Computed values

| crystal | space group | case | method | remark | result |
|---|---|---|---|---|---|
| AuMgY2 | Fm-3m | +2% equibiaxial strain in (111), other strain components zero | mBEEF | - | density of states within about 0.2 eV of the Fermi level 0.724 states/eV per atom; mean Fermi velocity 4.055 10⁵ m/s; energy relative to the unstrained cell 8.524 meV/atom; mean in-plane stress, positive in tension 2.720 GPa |
| AlIrY | P-62m | same cell size and shape as UIrAl | HISS | - | density of states within about 0.2 eV of the Fermi level 0.581 states/eV per atom |
| Au2CuSn4 | R-3m | - | HSE06 | doubtful: the k-mesh, or the interpolation on it, may be too coarse | density of states within about 0.2 eV of the Fermi level 0.356 states/eV per atom |
| LiPtRhSc | F-43m | same cell size and shape as MgScRhPt | HSE06 | - | density of states within about 0.2 eV of the Fermi level 0.251 states/eV per atom; mean Fermi velocity 9.636 10⁵ m/s; shear modulus (Hill average) 38.64 GPa; Young's modulus (Hill average) 102.0 GPa; elastic constant C11 133.2 GPa; elastic constant C12 75.63 GPa |